Task: estimate the DFT-PBEsol result for rhombohedral titanium vanadium molybdenum sulfide TiV$_{2}$MoS$_{6}$ (space group R3, #146).
Answer: cell volume per atom 15.8 Å^3/atom